Simulation summary

## IrHg2Rb2O6 (No. 2)
r²SCAN results
magnetic moment: 0.00 μB per atom

## C10H16CdN6NiO2 (C2/c)
r2SCAN+rVV10 results
elastic stiffness constant C44: 7.0 GPa
elastic stiffness constant C55: 10.9 GPa
elastic stiffness constant C66: 6.2 GPa
elastic stiffness constant C15: -7.8 GPa
elastic stiffness constant C25: -3.9 GPa
elastic stiffness constant C35: -8.3 GPa

## Mg2LiKBr6 (No. 15)
r2SCAN+rVV10 results
V_zz at the K nucleus: -1.42 ×10²¹ V/m²
η_Q(K): 0.18
absolute value of the nuclear quadrupole coupling constant of potassium: 2.08 MHz
highest ν_NQR(K): 1.04 MHz
V_zz at the Li nucleus: -0.062 ×10²¹ V/m²
η_Q(Li): 0.21

## TlPdTb (No. 189)
r²SCAN results
wavelength at the reflectance minimum: 450 nm
reflectance at the local minimum of the reflection spectrum: 45 %

## InAgLaCa (No. 216)
r²SCAN results
elastic stiffness constant C11: 58.2 GPa
elastic stiffness constant C12: 42.1 GPa
elastic stiffness constant C44: 30.9 GPa

## Cu3RhLa2As4 (No. 115)
r²SCAN results
closest Cu–As contact distance: 2.42 angstrom
closest Rh–As contact distance: 2.52 angstrom
closest La–Rh contact distance: 3.24 angstrom

## Sn2Cu2La (No. 11)
r²SCAN results
reflectivity at 450 nm: 51 %
reflectivity at 550 nm: 52 %
reflectivity at 633 nm: 53 %
reflectivity at 650 nm: 53 %

## C12H14N2O3S3 (No. 2)
r2SCAN+rVV10 results
formation enthalpy: -0.20 eV/atom

## C14H16CdN2O6S (No. 15)
r2SCAN+rVV10 results
effective mass of electrons at an angle of 4° to [10−1]: 3.2 m0
electron effective mass along the b axis: 5.2 m0
electron m* at 24° relative to the a–b plane normal: 21 m0

## VCuTlCl5 (No. 15)
r2SCAN+U+rVV10 results
electron effective mass m* along a direction tilted 14° from the reciprocal axis a*: 1.9 m0
electron effective mass along the b axis: 3.9 m0
m_e* (14° from [001]): 11 m0

## Ag2CdSiTeSe3 (Cm)
r2SCAN+rVV10 results
Pugh's ductility index (B/G): 3.57
speed of longitudinal sound waves: 3.43 km s⁻¹
sound velocity v_T (shear mode): 1.55 km s⁻¹
average sound velocity: 1.74 km s⁻¹
T_Debye: 174 K
minimum phonon thermal conductivity: 0.41 W m-1 K-1

## CsOsRhP2 (I-4m2)
r²SCAN results
absorption cross section per particle volume (C_abs/V) for a small sphere immersed in water, 400 to 700 nm: 13 μm²/μm³
absorption cross section per particle volume (C_abs/V) for a small sphere immersed in water, 700 to 1350 nm: 2.9 μm²/μm³

## Ni3Mg2Ge2 (No. 160)
r²SCAN results
spectral width of the indefinite-permittivity range: 0.00 eV
avg. Im ε_inter for λ from 800 to 2500 nm: 29

## Y2AgAuS4 (P-6m2)
r2SCAN+rVV10 results
E(VB) − E(VB−1): 0.00 eV

## GaBaH4I (No. 12)
r²SCAN results
mean atoms-in-molecules (AIM) basin volume for Ba: 28.2 Å³
mean atoms-in-molecules (AIM) basin volume for Ga: 15.7 Å³
mean atoms-in-molecules (AIM) basin volume for H: 11.0 Å³
mean atoms-in-molecules (AIM) basin volume for I: 53.2 Å³

## AuNiTaTi (No. 99)
r²SCAN results
Ti 3d projected DOS at the Fermi level (states/eV per Ti atom): 0.57
Ta 5d projected DOS at the Fermi level (states/eV per Ta atom): 0.43
Ni 3d projected DOS at the Fermi level (states/eV per Ni atom): 0.28
Au 5d projected DOS at the Fermi level (states/eV per Au atom): 0.048

## Pt4PrB (No. 191)
r²SCAN results
plasma frequency ω_p: 3.92 eV
root-mean-square Fermi velocity: 6.02 ×10⁵ m/s
λ × ρ_0: 20.9 ×10⁻¹⁶ Ω m²
smallest intraband plasma frequency: 2.63 eV
ħω_p (max): 5.67 eV
ρλ product along the best axis: 10.9 ×10⁻¹⁶ Ω m²

## PuSrK2F8 (No. 119)
r²SCAN results
valence band effective density of states N_v at 300 K: 1.5e+21 cm^-3
separation of the two highest valence bands in the VBM spin channel: 0.14 eV
E_VBM − E_VBM(opposite spin): 1.90 eV

## YbTiSbO6 (P312)
r²SCAN results
number of electrons in occupied 5d states per Yb atom: 1.0
band center ε_5d − E_VBM of occupied Yb states: -2.79 eV
number of electrons in occupied 4f states per Yb atom: 13
band center ε_4f − E_VBM of occupied Yb states: -1.21 eV
number of electrons in occupied 3d states per Ti atom: 1.9
band center ε_3d − E_VBM of occupied Ti states: -2.97 eV

## ZnCo4Ti (No. 216)
r2SCAN + spin-orbit coupling results
Ti orbital magnetic moment (spin quantization axis along a): -0.023 μB
Co orbital magnetic moment (spin quantization axis along a): 0.071 μB

## Na4MnPu3S8 (R-3m)
r²SCAN results
μ_0M: 0.29 T
spin polarization at the Fermi level: 100 %

## CdCaSrBr6 (No. 163)
r2SCAN+rVV10 results
valence-band hole effective mass within the ab plane: 16 m0
effective mass of holes in the c direction: 1.4 m0

## RuCoZr2 (No. 123)
r²SCAN results
absorption cross section per particle volume (C_abs/V) for a small sphere immersed in water, 400 to 700 nm: 9.7 μm²/μm³
absorption cross section per particle volume (C_abs/V) for a small sphere immersed in water, 700 to 1350 nm: 6.0 μm²/μm³

## K3SbCl7 (Cm)
HSE results
computed direct gap E_g^dir: 0.97 eV

## Ag3PtCa4 (No. 123)
r²SCAN results
average Bader charge of Ca: 1.34 e
average Bader charge of Pt: -1.66 e
average Bader charge of Ag: -1.24 e

## NbO2 (No. 12)
r²SCAN results
average Bader charge of Nb: 2.43 e
average Bader charge of O: -1.22 e

## Au6AlGe (I4/mmm)
r²SCAN results
closest Au–Al contact distance: 2.69 angstrom
smallest gold–gold separation d_min: 2.74 angstrom
closest Au–Ge contact distance: 2.86 angstrom

## Sr6P3O2 (I4/mmm)
r2SCAN+rVV10 results
L*: 46
CIE 1976 a* coordinate: -2
CIE 1976 b* coordinate: -9
colour coordinate C* (CIELAB): 10

## NiPtAu2Sn6 (P21/c)
r²SCAN results
Ni 3d projected DOS at the Fermi level (states/eV per Ni atom): 0.33
Pt 5d projected DOS at the Fermi level (states/eV per Pt atom): 0.17
Au 5d projected DOS at the Fermi level (states/eV per Au atom): 0.088
Sn 5s projected DOS at the Fermi level (states/eV per Sn atom): 0.069
Sn 5p projected DOS at the Fermi level (states/eV per Sn atom): 0.37

## Ga2Cu2PdIrTi2 (No. 115)
r²SCAN results
L*: 75
CIE 1976 a* coordinate: 3
CIE 1976 b* coordinate: 8
colour coordinate C* (CIELAB): 8

## ZrCoCa2O6 (No. 14)
r2SCAN+U results
absolute value of the nuclear quadrupole coupling constant of cobalt: 145 MHz
highest ν_NQR(Co): 31.0 MHz
V_zz at the Zr nucleus: -1.37 ×10²¹ V/m²
η_Q(Zr): 0.50
absolute value of the nuclear quadrupole coupling constant of zirconium: 5.81 MHz
highest ν_NQR(Zr): 1.67 MHz

## MgH4C4O6 (No. 23)
r²SCAN results
Pugh's ductility index (B/G): 1.64
speed of longitudinal sound waves: 6.42 km s⁻¹
sound velocity v_T (shear mode): 3.72 km s⁻¹
average sound velocity: 4.13 km s⁻¹
T_Debye: 595 K
minimum phonon thermal conductivity: 1.8 W m-1 K-1